DFT results

Crystal, Symmetry, Functional, Remark, Result
Hg1 Te3 Zn2, P1, PET-OMat-S (machine-learned potential), without LO-TO splitting, highest zone-center phonon 197 cm⁻¹
ZrNi5As, P4/mmm, vdW-DF2, -, formation energy -0.30 eV per atom